Calculated properties

otherwise H-covered cubic SiC(001)-2×1 (3C polytype), reaction NH3(g) → NH2* + H* (dissociative adsorption) at the two atoms of one dimer (bare Si and bare Si), cell cross-section 1.52 nm² parallel to the surface; transition-state theory on RPBE//r²SCAN+rVV10 (remark: r2SCAN+rVV10 missed its lab check on barriers); base-10 logarithm of the per-site rate (s⁻¹, per free site) of barrier crossing from the gas at 1 Torr and 1600 °C 3.4; log₁₀ of the first-order rate constant for reaction from the adsorbed state, in s⁻¹, at 1100 °C 10.4; log₁₀ of the first-order rate constant for reaction from the adsorbed state, in s⁻¹, at 1350 °C 10.7; log₁₀ of the first-order rate constant for reaction from the adsorbed state, in s⁻¹, at 1600 °C 11.0
vacuum-separated HfO2 (210) slab containing 8 cation planes and constructed from the antipolar orthorhombic structure (space group Pbca), indexed in a 10.0 × 5.2 × 5.0 Å basis, double-sided H2O adsorption, 3 per side per 73 Å² cell; one-shot HSE06 on r²SCAN+rVV10 orbitals and geometries (remark: not checked against measurements; sensitive to the arrangement of H); ΔIP vs. bare film (bulk VBM reference, mean of both surfaces) 0.36 eV